{"compound": "monoclinic ordered Mg0.375Zn0.625S", "space_group": "No. 6", "system": "+1% biaxial strain in the (100) plane", "method": "r2SCAN", "hole effective mass (harmonic mean over directions) [m0]": 0.608, "E_strain [meV atom⁻¹]": 1.476, "average in-plane normal stress (+ tensile, − compressive) [GPa]": 1.160}
{"compound": "α-PbO2-type tin(IV) oxide", "space_group": "No. 60", "method": "PET-MAD-S 1.6 (machine-learned potential)", "energy difference ΔE vs. the rutile-type polymorph [meV atom⁻¹]": 14.97}